Simulation summary

When the homogeneous gas-phase silylation step TiCl4 + SiH4 → Ti(SiH3)Cl3 + HCl is calculated with transition-state theory with Eckart tunneling on PW6B95-D3(BJ)//ωB97X-D3(BJ) (remark: not checked against measurements), the log10 of the bimolecular rate constant in cm³/(molecule·s) at 100 °C (high-pressure limit) is -38.5, the log10 of the bimolecular rate constant in cm³/(molecule·s) at 200 °C (high-pressure limit) is -33.0, the log10 of the bimolecular rate constant in cm³/(molecule·s) at 300 °C (high-pressure limit) is -29.3 and the log10 of the bimolecular rate constant in cm³/(molecule·s) at 400 °C (high-pressure limit) is -26.7.
When the gas-phase protolysis WF6 + HN(CH3)2 → W(N(CH3)2)F5 + HF is calculated with transition-state theory with Eckart tunneling on r²SCAN-D4//ωB97X-D3(BJ) (remark: the same calculation in ωB97M-V missed its lab check on rates), the log10 of the bimolecular rate constant in cm³/(molecule·s) at 100 °C (high-pressure limit) is -25.5, the log10 of the bimolecular rate constant in cm³/(molecule·s) at 200 °C (high-pressure limit) is -23.1, the log10 of the bimolecular rate constant in cm³/(molecule·s) at 300 °C (high-pressure limit) is -21.6 and the log10 of the bimolecular rate constant in cm³/(molecule·s) at 400 °C (high-pressure limit) is -20.4.
When the gas-phase abstraction Mo(PhEt)2 + H → Mo(cyclo[C(CHCH3)CHCHCHCHCH])(PhEt) + H2 (PhEt: ethylbenzene) is calculated with transition-state theory with Eckart tunneling on r²SCAN-D4//ωB97X-D3(BJ) (remark: not checked against measurements), the log10 of the bimolecular rate constant in cm³/(molecule·s) at 100 °C (high-pressure limit) is -9.8, the log10 of the bimolecular rate constant in cm³/(molecule·s) at 200 °C (high-pressure limit) is -9.8, the log10 of the bimolecular rate constant in cm³/(molecule·s) at 300 °C (high-pressure limit) is -9.9 and the log10 of the bimolecular rate constant in cm³/(molecule·s) at 400 °C (high-pressure limit) is -9.8.
When the gas-phase silylation VOCl3 + SiH4 → VO(SiH3)Cl2 + HCl is calculated with transition-state theory with Eckart tunneling on CCSD(T)//ωB97X-D3(BJ) (remark: not checked against measurements; its basis overbinds saddles with such heavy atoms, so the barrier is probably too low), the log10 of the bimolecular rate constant in cm³/(molecule·s) at 100 °C (high-pressure limit) is -34.7, the log10 of the bimolecular rate constant in cm³/(molecule·s) at 200 °C (high-pressure limit) is -30.0, the log10 of the bimolecular rate constant in cm³/(molecule·s) at 300 °C (high-pressure limit) is -26.9 and the log10 of the bimolecular rate constant in cm³/(molecule·s) at 400 °C (high-pressure limit) is -24.7.
When the gas-phase ligand exchange TiBr4 + Al(C2H5)3 → Ti(C2H5)Br3 + Al(C2H5)2Br is calculated with transition-state theory with Eckart tunneling on ωB97M-V//ωB97X-D3(BJ) (remark: not checked against measurements; overstated, as the saddle lies below the reactants), the log10 of the bimolecular rate constant in cm³/(molecule·s) at 100 °C (high-pressure limit) is -14.0, the log10 of the bimolecular rate constant in cm³/(molecule·s) at 200 °C (high-pressure limit) is -14.4, the log10 of the bimolecular rate constant in cm³/(molecule·s) at 300 °C (high-pressure limit) is -14.6 and the log10 of the bimolecular rate constant in cm³/(molecule·s) at 400 °C (high-pressure limit) is -14.7.
We ran transition-state theory with Eckart tunneling on CCSD(T)//ωB97X-D3(BJ) on the homogeneous gas-phase silylation step Nb(CH3)3Cl2 + SiH4 → Nb(SiH3)(CH3)2Cl2 + CH4 (remark: not checked against measurements; its basis overbinds saddles with such heavy atoms, so the barrier is probably too low) and found that its log10 of the bimolecular rate constant in cm³/(molecule·s) at 100 °C (high-pressure limit) is -28.3, its log10 of the bimolecular rate constant in cm³/(molecule·s) at 200 °C (high-pressure limit) is -25.2, its log10 of the bimolecular rate constant in cm³/(molecule·s) at 300 °C (high-pressure limit) is -23.2 and its log10 of the bimolecular rate constant in cm³/(molecule·s) at 400 °C (high-pressure limit) is -21.6.
We ran transition-state theory with Eckart tunneling on PW6B95-D3(BJ)//ωB97X-D3(BJ) on the gas-phase ligand exchange Ni(tmeda)Cl2 + Si2H6 → NiH(tmeda)Cl + SiH3SiH2Cl (tmeda: tetramethylethylenediamine) (remark: not checked against measurements) and found that its log10 of the bimolecular rate constant in cm³/(molecule·s) at 100 °C (high-pressure limit) is -25.2, its log10 of the bimolecular rate constant in cm³/(molecule·s) at 200 °C (high-pressure limit) is -23.1, its log10 of the bimolecular rate constant in cm³/(molecule·s) at 300 °C (high-pressure limit) is -21.8 and its log10 of the bimolecular rate constant in cm³/(molecule·s) at 400 °C (high-pressure limit) is -20.8.
We ran transition-state theory with Eckart tunneling on r²SCAN-D4//ωB97X-D3(BJ) on the formation of CrOCl2 and CO2 from CrO2Cl2 and CO by gas-phase O-atom transfer (remark: the same calculation in ωB97M-V missed its lab check on rates; spin-contaminated; needs a change of spin, so may be far slower) and found that its log₁₀ k∞ at 100 °C (singlet PES, k∞ in cm³ molec⁻¹ s⁻¹) is -21.0, its log₁₀ k∞ at 200 °C (singlet PES, k∞ in cm³ molec⁻¹ s⁻¹) is -19.2, its log₁₀ k∞ at 300 °C (singlet PES, k∞ in cm³ molec⁻¹ s⁻¹) is -18.0 and its log₁₀ k∞ at 400 °C (singlet PES, k∞ in cm³ molec⁻¹ s⁻¹) is -17.2.
When the gas-phase reaction SiCl(CH3)3 + Si(NH2)4 → Si(CH3)3(NHSi(NH2)3) + HCl (second reactant: a molecular model of an amino group; surface modeled: silicon nitride) is calculated with transition-state theory with Eckart tunneling on ωB97M-V//ωB97X-D3(BJ) (remark: not checked against measurements), the log10 of the bimolecular rate constant in cm³/(molecule·s) at 100 °C (high-pressure limit) is -25.7, the log10 of the bimolecular rate constant in cm³/(molecule·s) at 200 °C (high-pressure limit) is -23.6, the log10 of the bimolecular rate constant in cm³/(molecule·s) at 300 °C (high-pressure limit) is -22.1 and the log10 of the bimolecular rate constant in cm³/(molecule·s) at 400 °C (high-pressure limit) is -21.1.
When the gas-phase reaction MoO2Br2 + Si(NH2)(OSiH3)3 → MoO2(NH2)Br + SiBr(OSiH3)3 (second reactant: a molecular model of an amino group on oxide; surface modeled: silicon oxynitride) is calculated with transition-state theory with Eckart tunneling on PBE0-D3(BJ)//ωB97X-D3(BJ) (remark: not checked against measurements; another of the model's groups binds in the highest saddle, which may lie too low), the log10 of the bimolecular rate constant in cm³/(molecule·s) at 100 °C (high-pressure limit) is -22.3, the log10 of the bimolecular rate constant in cm³/(molecule·s) at 200 °C (high-pressure limit) is -21.5, the log10 of the bimolecular rate constant in cm³/(molecule·s) at 300 °C (high-pressure limit) is -20.9 and the log10 of the bimolecular rate constant in cm³/(molecule·s) at 400 °C (high-pressure limit) is -20.5.
When the gas-phase protolysis IrCp(CO)2 + HCl → IrCl(CO)2 + CpH is calculated with transition-state theory with Eckart tunneling on PW6B95-D3(BJ)//ωB97X-D3(BJ) (remark: the same calculation in ωB97M-V missed its lab check on rates; a lower saddle may exist), the log10 of the bimolecular rate constant in cm³/(molecule·s) at 100 °C (high-pressure limit) is -31.6, the log10 of the bimolecular rate constant in cm³/(molecule·s) at 200 °C (high-pressure limit) is -27.8, the log10 of the bimolecular rate constant in cm³/(molecule·s) at 300 °C (high-pressure limit) is -25.3 and the log10 of the bimolecular rate constant in cm³/(molecule·s) at 400 °C (high-pressure limit) is -23.5.
When the gas-phase reaction of Co(CO)3 with N2H4 giving the oxidative-addition product Co(NH2)2(CO)3 is calculated with transition-state theory with Eckart tunneling on r²SCAN-D4//ωB97X-D3(BJ) (remark: the same calculation in ωB97M-V missed its lab check on rates; may be far slower at low pressure), the log10 of the bimolecular rate constant in cm³/(molecule·s) at 100 °C (high-pressure limit) is -17.2, the log10 of the bimolecular rate constant in cm³/(molecule·s) at 200 °C (high-pressure limit) is -16.8, the log10 of the bimolecular rate constant in cm³/(molecule·s) at 300 °C (high-pressure limit) is -16.4 and the log10 of the bimolecular rate constant in cm³/(molecule·s) at 400 °C (high-pressure limit) is -16.1.
We ran transition-state theory with Eckart tunneling on r²SCAN-D4//ωB97X-D3(BJ) on the homogeneous gas-phase silylation step TiI4 + SiH4 → Ti(SiH3)I3 + HI (remark: not checked against measurements) and found that its log10 of the bimolecular rate constant in cm³/(molecule·s) at 100 °C (high-pressure limit) is -39.4, its log10 of the bimolecular rate constant in cm³/(molecule·s) at 200 °C (high-pressure limit) is -33.5, its log10 of the bimolecular rate constant in cm³/(molecule·s) at 300 °C (high-pressure limit) is -29.6 and its log10 of the bimolecular rate constant in cm³/(molecule·s) at 400 °C (high-pressure limit) is -26.9.
We ran transition-state theory with Eckart tunneling on PBE0-D3(BJ)//ωB97X-D3(BJ) on the homogeneous gas-phase protolytic reaction between SiH2Cl2 and (CH3)2NNH2 producing SiHCl2NHN(CH3)2 and H2 (remark: the same calculation in ωB97M-V missed its lab check on rates) and found that its log10 of the bimolecular rate constant in cm³/(molecule·s) at 100 °C (high-pressure limit) is -32.3, its log10 of the bimolecular rate constant in cm³/(molecule·s) at 200 °C (high-pressure limit) is -28.9, its log10 of the bimolecular rate constant in cm³/(molecule·s) at 300 °C (high-pressure limit) is -26.5 and its log10 of the bimolecular rate constant in cm³/(molecule·s) at 400 °C (high-pressure limit) is -24.9.
We ran transition-state theory with Eckart tunneling on r²SCAN-D4//ωB97X-D3(BJ) on the gas-phase protolysis MoH2Cp2 + N2H4 → MoH(NH2NH)Cp2 + H2 (remark: the same calculation in ωB97M-V missed its lab check on rates; one step's saddle wasn't found in DFT) and found that its log10 of the bimolecular rate constant in cm³/(molecule·s) at 100 °C (high-pressure limit) is -49.1, its log10 of the bimolecular rate constant in cm³/(molecule·s) at 200 °C (high-pressure limit) is -41.8, its log10 of the bimolecular rate constant in cm³/(molecule·s) at 300 °C (high-pressure limit) is -36.9 and its log10 of the bimolecular rate constant in cm³/(molecule·s) at 400 °C (high-pressure limit) is -33.5.
When the gas-phase reaction HfCp2Cl2 + cyclo[NHSiH2NHSiH2] → Hf(NHSiH2NHSiH2Cl)Cp2Cl (second reactant: a molecular model of a silazane ring of two Si; surface modeled: silicon nitride) is calculated with transition-state theory with Eckart tunneling on ωB97M-V//ωB97X-D3(BJ) (remark: not checked against measurements; a structure keeps a stray imaginary mode), the log10 of the bimolecular rate constant in cm³/(molecule·s) at 100 °C (high-pressure limit) is -18.7, the log10 of the bimolecular rate constant in cm³/(molecule·s) at 200 °C (high-pressure limit) is -18.3, the log10 of the bimolecular rate constant in cm³/(molecule·s) at 300 °C (high-pressure limit) is -18.0 and the log10 of the bimolecular rate constant in cm³/(molecule·s) at 400 °C (high-pressure limit) is -17.7.
When the gas-phase abstraction WH2Cp2 + NH2 → WHCp2 + NH3 is calculated with transition-state theory with Eckart tunneling on PBE0-D3(BJ)//ωB97X-D3(BJ) (remark: not checked against measurements; overstated, as the saddle lies below the reactants; strong spin-orbit coupling is left out), the log10 of the bimolecular rate constant in cm³/(molecule·s) at 100 °C (high-pressure limit) is -10.8, the log10 of the bimolecular rate constant in cm³/(molecule·s) at 200 °C (high-pressure limit) is -11.1, the log10 of the bimolecular rate constant in cm³/(molecule·s) at 300 °C (high-pressure limit) is -11.3 and the log10 of the bimolecular rate constant in cm³/(molecule·s) at 400 °C (high-pressure limit) is -11.3.
When Zn(CH3)2 + SiH3N(CH3)2 → Zn(N(CH3)2)(CH3) + SiH3CH3 (ligand exchange, gas phase) is calculated with transition-state theory with Eckart tunneling on PBE0-D3(BJ)//ωB97X-D3(BJ) (remark: not checked against measurements), the log10 of the bimolecular rate constant in cm³/(molecule·s) at 100 °C (high-pressure limit) is -26.2, the log10 of the bimolecular rate constant in cm³/(molecule·s) at 200 °C (high-pressure limit) is -23.8, the log10 of the bimolecular rate constant in cm³/(molecule·s) at 300 °C (high-pressure limit) is -22.3 and the log10 of the bimolecular rate constant in cm³/(molecule·s) at 400 °C (high-pressure limit) is -21.2.
When the gas-phase reaction CH3CH2OH + cyclo[OSiH2OSiH2] → CH3CH2OSiH2OSiH2OH (second reactant: a molecular model of a siloxane ring of two Si; surface modeled: silica) is calculated with transition-state theory with Eckart tunneling on r²SCAN-D4//ωB97X-D3(BJ) (remark: not checked against measurements), the log10 of the bimolecular rate constant in cm³/(molecule·s) at 100 °C (high-pressure limit) is -16.7, the log10 of the bimolecular rate constant in cm³/(molecule·s) at 200 °C (high-pressure limit) is -16.3, the log10 of the bimolecular rate constant in cm³/(molecule·s) at 300 °C (high-pressure limit) is -15.9 and the log10 of the bimolecular rate constant in cm³/(molecule·s) at 400 °C (high-pressure limit) is -15.7.
We ran transition-state theory with Eckart tunneling on ωB97M-V//ωB97X-D3(BJ) on the gas-phase protolysis AlH(CH3)2 + N2H4 → Al(NH2NH)(CH3)2 + H2 (remark: this method missed its lab check on rates) and found that its log10 of the bimolecular rate constant in cm³/(molecule·s) at 100 °C (high-pressure limit) is -14.9, its log10 of the bimolecular rate constant in cm³/(molecule·s) at 200 °C (high-pressure limit) is -14.7, its log10 of the bimolecular rate constant in cm³/(molecule·s) at 300 °C (high-pressure limit) is -14.6 and its log10 of the bimolecular rate constant in cm³/(molecule·s) at 400 °C (high-pressure limit) is -14.4.
When the homogeneous gas-phase protolytic reaction between HfCl4 and N2H4 producing Hf(NH2NH)Cl3 and HCl is calculated with transition-state theory with Eckart tunneling on PBE0-D3(BJ)//ωB97X-D3(BJ) (remark: the same calculation in ωB97M-V missed its lab check on rates), the log10 of the bimolecular rate constant in cm³/(molecule·s) at 100 °C (high-pressure limit) is -15.8, the log10 of the bimolecular rate constant in cm³/(molecule·s) at 200 °C (high-pressure limit) is -15.4, the log10 of the bimolecular rate constant in cm³/(molecule·s) at 300 °C (high-pressure limit) is -15.1 and the log10 of the bimolecular rate constant in cm³/(molecule·s) at 400 °C (high-pressure limit) is -14.8.
We ran transition-state theory with Eckart tunneling on PBE0-D3(BJ)//ωB97X-D3(BJ) on the gas-phase ligand-exchange reaction RhF6 + Al(CH3)3 → Rh(CH3)F5 + Al(CH3)2F (remark: not checked against measurements; in ωB97M-V at 300 °C it's limited by collisions, so only an upper bound; one step's saddle wasn't found in DFT; overstated, as the saddle lies below the reactants; the pair may be trapped as a complex) and found that its log10 of the bimolecular rate constant in cm³/(molecule·s) at 100 °C (high-pressure limit) is -9.5, its log10 of the bimolecular rate constant in cm³/(molecule·s) at 200 °C (high-pressure limit) is -9.5, its log10 of the bimolecular rate constant in cm³/(molecule·s) at 300 °C (high-pressure limit) is -9.4 and its log10 of the bimolecular rate constant in cm³/(molecule·s) at 400 °C (high-pressure limit) is -9.4.
We ran transition-state theory with Eckart tunneling on r²SCAN-D4//ωB97X-D3(BJ) on the gas-phase reaction Ru(tmm)(CO)2 + SiH3NHSiH3 → RuH(N(SiH3)2)(tmm)(CO)2 (second reactant: a molecular model of an imide bridge; surface modeled: silicon nitride; tmm: trimethylenemethane) (remark: not checked against measurements; in ωB97M-V at 300 °C it's limited by the product's own Gibbs energy, so only an upper bound; the pair has a much lower bound form, so the molecule may stay on the site instead; a species has a lower, rearranged form; needs a change of spin, so may be far slower; a species is a high-lying triplet, not what would really form) and found that its log₁₀ k∞ at 100 °C (singlet PES, k∞ in cm³ molec⁻¹ s⁻¹) is -33.1, its log₁₀ k∞ at 200 °C (singlet PES, k∞ in cm³ molec⁻¹ s⁻¹) is -29.0, its log₁₀ k∞ at 300 °C (singlet PES, k∞ in cm³ molec⁻¹ s⁻¹) is -26.2 and its log₁₀ k∞ at 400 °C (singlet PES, k∞ in cm³ molec⁻¹ s⁻¹) is -24.3.
When the gas-phase abstraction Cu(iPr-amd) + OH → Cu(CH3CH(CH3)NC(CH2)NCH(CH3)CH3) + H2O (iPr-amd: N,N'-diisopropylacetamidinate) is calculated with transition-state theory with Eckart tunneling on ωB97M-V//ωB97X-D3(BJ) (remark: not checked against measurements; overstated, as the saddle lies below the reactants; the pair may be trapped as a complex), the log10 of the bimolecular rate constant in cm³/(molecule·s) at 100 °C (high-pressure limit) is -9.3, the log10 of the bimolecular rate constant in cm³/(molecule·s) at 200 °C (high-pressure limit) is -9.3, the log10 of the bimolecular rate constant in cm³/(molecule·s) at 300 °C (high-pressure limit) is -9.7 and the log10 of the bimolecular rate constant in cm³/(molecule·s) at 400 °C (high-pressure limit) is -10.1.